Computed values

Calculations on Pt4Ag3Au5 (Cm) with r2SCAN meta-GGA yield a shear modulus of 43 GPa and a Young's modulus of 120 GPa.

Experimentally, Al2O3 (phase not stated) has a shear modulus of 163 GPa (polycrystal, 298 K) and a Young's modulus of 380 GPa (fiber). Calculations on bixbyite alumina (Ia3̄) with r2SCAN meta-GGA yield a shear modulus of 142 GPa and a Young's modulus of 354 GPa.

With r2SCAN meta-GGA, we obtain for Si₂BC₂P (Cmc2₁) a density of 3.13 g/cm³, an energy above competing phases of 186 meV/atom and a cohesive energy of 5.87 eV/atom.

Calculations on Sc₃Hf₂N₄ (C2/m) with r2SCAN meta-GGA yield a volume of 12.8 Å³/atom.